Simulation summary

Hf6Nb6Sn3Si in R-3
functional: PBEsol
E_form: -0.28 eV per atom

LaZnAl intermetallic in Pnma, orthorhombic, (110) facet, d_slab = 7.9 Å
functional: HISS
remark: doubtful: it includes the strain energy of another functional's geometry
specific surface energy: 1.38 J/m²

W2SeTe3 in P2/m, sheet, 1 layer
functional: r2SCAN+rVV10
directionally averaged hole effective mass (harmonic mean): 0.425 m₀

TaCrB4 in P6/mmm
functional: PBEsol
magnetic moment: 0.29 μ_B/atom

Zr₁₀AlSnSb₄ (zirconium aluminum tin antimonide) in C2, monoclinic, neutral zirconium antisite on the antimony site, supercell size: 32 atoms
functional: HSE06
density of states within about 0.4 eV of the Fermi energy: 0.572 states/eV per atom

In3Al2N3As2 in Cm, neutral N vacancy (site 2 of 3), 30-atom cell, from the pure elements
functional: r2SCAN+SOC
remark: doubtful: it includes the strain energy of another functional's geometry
E_form: 2.36 eV

ScZnSn in Pnma, (010) surface, 4.3 Å film
functional: PBEsol
density of states within about 0.2 eV of the Fermi energy: 1.002 states/eV per atom

alpha-CuP₂O₄H₄, silicon incorporated on the phosphorus sublattice, 12.5% Si doping
functional: rVV10
cell spin magnetic moment: 3 μB
maximum local spin moment: 0.656 μB

hexagonal W₂N₃, nanosheet, 2 layers thick
functional: LDA
density of states within about 0.2 eV of the Fermi energy: 0.423 states/eV per atom

Nb2MoVS8 in P-6m2, Br substituting for S (site 2 of 4), 1 in 24
functional: vdW-DF-cx
density of states within about 0.4 eV of the Fermi energy: 0.563 states/eV per atom
spin polarisation near the Fermi level: -4.72 %
cell spin magnetic moment: 2.158 μB
maximum local spin moment: 0.745 μB

Fe₁₁Si₅ (iron silicide) in Pm3̄m, cubic
functional: OFR2
remark: doubtful: the average over energy may be far from the value at the Fermi level itself, and can even change the other way
spin polarisation near the Fermi level: 46.17 %

Ir₂AuTe₄ (iridium gold telluride) in Fd3̄m, cubic, iodine incorporated on the tellurium sublattice, 1-in-32 replacement
functional: r2SCAN+SOC
density of states within about 0.4 eV of the Fermi energy: 0.298 states/eV per atom

NbVC (niobium vanadium carbide) in C2/m, monoclinic, (010) facet, d_slab = 6.0 Å
functional: r2SCAN
⟨dNN⟩: 2.036 angstrom
vertical distance between the film's topmost and bottommost nuclei: 4.570 angstrom
shortest nearest-neighbor distance: 1.984 angstrom

Ti2AgCuAl2 in Amm2, neutral Ag-on-Ti antisite (next to 3 Ag, 5 Al, 4 Cu and 4 Ti), 36-atom cell
functional: HSE06
density of states within about 0.4 eV of the Fermi energy: 0.378 states/eV per atom
spin polarisation near the Fermi level: 3.58 %
cell spin magnetic moment: 15.52 μB
maximum local spin moment: 1.309 μB

SrMgAu₅ intermetallic in I4̄m2, tetragonal, cadmium incorporated on the magnesium sublattice, 1-in-4 replacement
functional: r2SCAN
density of states within about 0.4 eV of the Fermi energy: 0.315 states/eV per atom

Ti₃In intermetallic in Pm3̄m, cubic, gold incorporated on the indium sublattice, 1-in-8 replacement
functional: HSE12s
density of states within about 0.4 eV of the Fermi energy: 0.900 states/eV per atom

TlGe₃SbTe₅ in Cm, monoclinic, bismuth incorporated on the tellurium sublattice (site 3 of 5), 1-in-15 replacement
functional: SevenNet-l3i5 (machine-learned potential)
substitution energy E_sub: 0.82 eV

Ti₃Se₂ (titanium selenide) in I4/mmm, tetragonal
functional: r2SCAN+D3(BJ)
E_form: -1.07 eV per atom

AuSb in R-3m, (11-20) surface, 8.2 Å film
functional: MVS
density of states within about 0.2 eV of the Fermi energy: 0.324 states/eV per atom

Mg₃Hf₃Zr intermetallic in P6₃/m, hexagonal, (0001) facet, d_slab = 12.3 Å
functional: N12
density of states within about 0.2 eV of the Fermi energy: 0.998 states/eV per atom

WPt₃Ni intermetallic, film with its surfaces parallel to the (010) planes, ~14 Å thick, indexed on the ordered crystal's axes, outermost Pt replaced by Au
functional: optB86b-vdW
density of states within about 0.2 eV of the Fermi energy: 0.835 states/eV per atom

TaMo₈ intermetallic in I4/mmm, tetragonal
functional: PET-MAD-S 1.6 (machine-learned potential)
minimum optical phonon frequency ω_min at the Γ point (imaginary modes negative): 101.8 1/cm

V₃Au₂ intermetallic in I4/mmm, tetragonal, neutral vanadium-site vacancy (8-fold site), supercell size: 25 atoms
functional: PBEsol
density of states within about 0.4 eV of the Fermi energy: 0.868 states/eV per atom

WC-type RuB, iridium incorporated on the ruthenium sublattice, 1-in-18 replacement
functional: PBEsol
density of states within about 0.4 eV of the Fermi energy: 0.295 states/eV per atom

Sn₂SiGe₃ in P1, triclinic, bismuth incorporated on the germanium sublattice (site 3 of 6), 1-in-12 replacement
functional: r2SCAN
a-axis length: 4.249 angstrom
unit cell dimension b: 7.382 angstrom
lattice parameter c: 11.23 angstrom
average distance from the dopant site to its 4 nearest neighbors: 2.779 angstrom
ΔV/V (per-atom volumes): 3.991 %

IrBiP (iridium bismuth phosphide) in P2₁/c, monoclinic
functional: PET-OMat-S (machine-learned potential)
E_form: -0.37 eV per atom

AgCuInGaSe₄ in I4̄, tetragonal, thallium incorporated on the indium sublattice, 1-in-4 replacement
functional: LDA
remark: doubtful: it includes the strain energy of another functional's geometry
substitution energy E_sub: 0.87 eV

Ca6AgGa5 in Cmmm, (010) surface, 15.3 Å film
functional: PBEsol
work function Φ: 3.20 eV

Hf₂Au₃Cu intermetallic in P4mm, tetragonal, (110) facet, d_slab = 9.8 Å
functional: optB88-vdW
work function Φ: 4.69 eV

Mg₃La₃Ir₂Au intermetallic in P6̄2m, hexagonal, (101̄0) facet, d_slab = 13.1 Å
functional: PET-OMAD-S (machine-learned potential)
specific surface energy: 0.97 J/m²

SrHgO₂ (strontium mercury oxide) in R3̄m, rhombohedral, (112̄0) facet, d_slab = 11.5 Å
functional: vdW-DF-C09
IP: 3.67 eV

Ta7NbC4 in P3m1, neutral Ta vacancy (site 7 of 7), 48-atom cell
functional: r2SCAN
average nearest-neighbor outward relaxation at the defect site: 0.062 angstrom
largest displacement of a host atom: 0.081 angstrom